Computed values

According to r2SCAN meta-GGA, ZrVC (P2_1/m) (at the lattice parameters of NbVC) has a DOS within ~0.2 eV of EF of 0.725 states/eV per atom, a Drude plasma energy ħω_p averaged over directions of 3.834 eV and a (ρλ)_avg over directions of 11.20 10⁻¹⁶ Ω m².

At the DFT-LDA level, CuNi4Zn5 (P4/mmm) shows a DOS within ~0.2 eV of EF of 0.338 states/eV per atom.

According to MS-B86bl, VPbO2 (R-3m) has a DOS within ~0.2 eV of EF of 0.555 states/eV per atom, a mean magnitude of the group velocity on the Fermi surface of 3.096 10⁵ m/s, a DOS spin polarization near EF of 85.78 % and a maximum local spin moment of 1.737 μ_B.

According to r²SCAN+SOC, CaCu4As2 (R-3m) (sheared by +4.5% between the [0001] and [1-100] axes) has a DOS within ~0.2 eV of EF of 0.183 states/eV per atom, a ΔE vs. the undeformed cell of 2.106 meV atom⁻¹ and a shear stress σs of 0.976 GPa.

At the HSE06 hybrid DFT level, SrCaLa2Au (P4/mmm) shows a DOS within ~0.2 eV of EF of 1.260 states/eV per atom.

At the HSE12s level, ScSbSe (I4/mmm) (remark: doubtful: the k-mesh, or the interpolation on it, may be too coarse) shows a DOS within ~0.2 eV of EF of 0.045 states/eV per atom.

According to BEEF-vdW, SnTe2 (P-3m1) has a DOS within ~0.2 eV of EF of 0.632 states/eV per atom and a mean magnitude of the group velocity on the Fermi surface of 8.082 10⁵ m/s.

According to DFT (PBEsol), Ca2Os2Ge2C (C2/m) (sheared by +1.2% between the [010] and [001] axes) has a DOS within ~0.2 eV of EF of 0.346 states/eV per atom, a ΔE vs. the undeformed cell of 0.446 meV atom⁻¹ and a shear stress σs of 0.674 GPa.

According to r2SCAN meta-GGA, CaLa2Mg (P4/mmm) has a DOS within ~0.2 eV of EF of 0.924 states/eV per atom, a mean magnitude of the group velocity on the Fermi surface of 2.660 10⁵ m/s, a Drude plasma energy ħω_p averaged over directions of 2.385 eV, a basal-plane Drude plasma energy ħω_p of 2.423 eV, a c-axis unscreened plasma energy of 2.309 eV and a (ρλ)_avg over directions of 29.96 10⁻¹⁶ Ω m².

According to LDA (VWN), Co2AuIn (P4/mmm) has a DOS within ~0.2 eV of EF of 1.308 states/eV per atom, a mean magnitude of the group velocity on the Fermi surface of 1.754 10⁵ m/s, a DOS spin polarization near EF of -78.26 % and a maximum local spin moment of 1.014 μ_B.

At the DFT-LDA level, PbGeP2 (I-42d) shows a DOS within ~0.2 eV of EF of 0.043 states/eV per atom.

At the SCAN level, IrO3 (P6_322) shows a DOS within ~0.2 eV of EF of 0.619 states/eV per atom.